{"compound": "NiTi3S6", "space_group": "R-3", "method": "r2SCAN", "bulk modulus [GPa]": 67}